r²SCAN+rVV10 on rescaled rev-vdW-DF2 geometries predicts that Mn-doped Cu(110) (one substitutional Mn in the topmost layer) (remark: the same calculation in rev-vdW-DF2 missed its lab check on pure metals) has an E_f(Mn_Cu) referenced to a free Mn atom and solid Cu of -3.56 eV and an E_segr from a like site at 3.7 Å depth to this site (negative if exothermic) of -0.27 eV. BEEF-vdW on rescaled rev-vdW-DF2 geometries predicts that Ta in place of one Si atom 3.2 Å below the Si-terminated Mo3Si(110) surface (remark: the same calculation in rev-vdW-DF2 missed its lab check on pure metals) has a substitution energy E_sub (Ta on the Si site, elemental solid reference states) of 1.71 eV.